Calculated properties

Q: What does LAK on r2SCAN geometries give for an In atom (bonded to 4 O at 2.02 to 2.08 Å) in amorphous In-Ga-Zn oxide (In:Ga:Zn = 1:4:1) (defect-free, quenched sample 6) (remark: such values missed their lab check, which had only other elements; a learned potential made the glass)?
A: The indium-115 quadrupolar coupling C_Q is -175 MHz.

Q: What does HSE06-D3(BJ)//r2SCAN+rVV10 give for the ligand transfer O* + CF4 → O-CF3* + F*, which hands F to a top Si atom (originally bonded to 4 O) on a-SiO2 carrying 1.4 free OH nm⁻² (in-plane supercell area: 1.45 nm2) (remark: not checked against measurements; one patch of a glass that a learned potential made; the site is in a strained three-membered ring; the surface is metastable, as it has a lower form)?
A: The E_ads of the reactant prior to reaction (more negative = stronger binding) is -0.21 eV, the reaction energy with the separated reactants as the zero of energy is -0.93 eV and the reaction energy ΔE = E(product) − E(separated reactants), most favorable site found is -1.97 eV.

Task: estimate the r²SCAN result for Ag in an interstitial position (Ag_i) in α-quartz GeO2 (space group P3121).
Answer: nearest-neighbour distance dNN of Ag (neighbour: O), charge +2 2.07 Å

Q: What does r2SCAN+rVV10 give for a silicon adatom on rhodium (110) (remark: this method missed its lab check on barriers; the slab's magnetism may be an artefact)?
A: The minimum activation energy for surface diffusion by hopping is 0.204 eV, the surface migration energy by the hopping mechanism, second easiest direction is 1.404 eV and the adatom–surface atom exchange barrier, Eex is 0.458 eV.

Task: estimate the TASK on r2SCAN geometries result for Se-doped GaSb (F-43m, 5.5×10²⁰ cm⁻³, 3.12% of Sb sites substituted) (regular array of uncharged dopant atoms, r2SCAN+rVV10-optimized cell of the undoped host, spin-orbit effects omitted) (remark: not checked against measurements).
Answer: Fermi level relative to the conduction band minimum in the rigid-band model of the undoped host with the same number of electrons 0.546 eV and density of states at the Fermi energy for a rigid-band model of the pristine host with equal electron density 2.8e+21 per eV per cm³

Q: What does r2SCAN+rVV10 give for a free-standing (100) film of 8 cation layers cut from tetragonal (P42/nmc) Hf0.5Zr0.5O2 (indexed on a 3.6 × 3.6 × 5.2 Å cell, Hf and Zr in alternate planes, with 3 × (O replaced by 2 F) on each face per 37 Å² cell) (remark: not checked against measurements; it may have no barrier to the lower form; only metastable)?
A: The excess energy over the most stable geometry identified for the same slab is 77 meV per cation and the abs(E_vac(top face) − E_vac(bottom face)) is 0.10 eV.

Task: estimate the GGA-PBEsol result for Ir36Ta54N10 in the amorphous state (melt-quench model) (remark: not fully relaxed; a learned potential made the glass).
Answer: density of states at the Fermi level 0.62 states/(eV atom)

Q: What does rev-vdW-DF2//r2SCAN+rVV10 give for the etch step (*N)3Si(NH2) + HF(g) + HF(g) → (*N)3SiF + HF(g) + NH3(g) (HF replacing NH2, with a second HF as the proton's relay) on a-Si3N4 surface at coverages of 4.3 nm⁻² for NH2 and 4.3 nm⁻² for NH (scission of the 1.72 Å bond at the Si with starting Si-N bonds of 1.72, 1.75, 1.77 and 1.77 Å, in-plane cell area 1.16 nm²) (remark: r2SCAN+rVV10 missed its lab check on barriers; a higher saddle may lie on the way; a proton is already shared or passed in the adsorbed state; its edge-sharing tetrahedra may be unusually reactive; one patch of a glass that a learned potential made; one site of one small amorphous model; the saddle covers only a later part of the step; the surface is metastable, as it has a lower form)?
A: The reaction barrier measured from the adsorbed initial state is 1.13 eV.